Ni2MnFe in C2, #5; r²SCAN (remark: doubtful: the reference from which the result counts may be unsound); mixing energy relative to NiFe and NiMn in the P2/m structure: 19.51 meV atom⁻¹
Cs2LiCrBr6 in P-3m1, #164; GGA-PBEsol; calculated bandgap energy: 1.49 eV
V2Te3 in C2/m, #12; BEEF-vdW; average DOS within approximately ±0.2 eV of the Fermi level: 0.632 states/eV per atom
BaGa4O7 in C2/c, #15, sulfur dopant on an oxygen site (S_{O}) (site 3 of 4), 1 in 14; GAM; calculated largest Eg near the Fermi energy: 2.630 eV; calculated energy gap between occupied and unoccupied states: 2.630 eV
Hf2Zr2CN in Cmmm, (100) surface, 15.1 Å film; r2SCAN+SOC (remark: doubtful: it includes the strain energy of another functional's geometry); surface energy γ: 2.19 J/m^2
Sr3Al3SiGeNbO14 in P3; SevenNet-0 (machine-learned potential); E_form: -2.89 eV/atom
alpha-CaF2, (311) face, 11.4 Å film; HSE; E_vac − E_VBM: 8.76 eV [measured: CaF2 (Fm-3m): ionisation energy 11.96 eV (printed as work function, Fermi energy plus half the gap)]
Ca3Ga2Ge2 in Immm, #71; r²SCAN; average DOS within approximately ±0.2 eV of the Fermi level: 0.236 states/eV per atom
NbCr6SnGe5 in P-6m2, #187; r²SCAN; ρ: 7.915 g/cm3; avg. NN distance rNN: 2.523 Å; unit-cell edge length a: 5.027 Å; c-axis length: 8.501 Å; avg. distance from Ge to its 6 NNs: 2.553 Å; avg. distance from Sn to its 6 NNs: 2.638 Å
MnPt6Zn5 in Cmmm, #65, (010) face, 6.0 Å film; GGA-PBEsol (remark: not the ground state); surface energy γ: 1.82 J/m^2
Ca4AuAgN2 in Amm2, (010) surface, 7.0 Å film; HSE; E_vac − E_VBM: 3.20 eV
Hf3Zr3CN5 in Pmm2, neutral N vacancy (site 4 of 5), 24-atom cell, from the pure elements; TM; energy of formation: 3.50 eV
Ca2Pt3ZnSi4 in P-4m2, #115, neutral interstitial silicon (Si_{i}), 40-atom cell, from the pure elements; HSE (remark: doubtful: it includes the strain energy of another functional's geometry); energy of formation: 2.47 eV
PdCoO2 delafossite; DFT-LDA; average DOS within approximately ±0.4 eV of the Fermi level: 0.388 states/eV per atom
CrRhPtPd in Pm, #6, neutral rhodium-on-chromium antisite (Rh_{Cr}), 32-atom cell; r²SCAN; average outward relaxation of the first-neighbor shell around the defect: 0.007 Å; maximum host-atom displacement: 0.038 Å
SnTe3 in P4/nmm, #129, (100) face, 4.4 Å film; HSE (remark: doubtful: it includes the strain energy of another functional's geometry); surface energy γ: 0.17 J/m^2